Computed values

Crystal  Symmetry  System  Functional  Remark  Arrhenius activation energy of diffusion by Al interstitials at 300 °C, including defect formation and migration [eV]  Arrhenius activation energy of diffusion by Sc interstitials at 300 °C, including defect formation and migration [eV]
Al2Sc  Fd-3m, No. 227  0.2 at.% excess Al  r2SCAN + dilute-defect thermodynamics  this method missed its lab check on diffusion in compounds; a lower path may exist  3.64  6.47